Calculated properties

* ordered Cd0.8Hg0.2Se0.2Te0.8 in Imm2, orthorhombic: DFT-HSE06 formation energy -0.55 eV per atom
* Ba2Mg3In4Al in P-4m2, tetragonal, substitutional Pb on the In site (site 3 of 3), 1 in 16: DFT-r2SCAN unit-cell parameter a 4.800 Å, length of lattice vector c 12.47 Å, mean dopant-site bond length (CN = 5) 2.952 Å, ΔV_atom/V_atom 0.118 %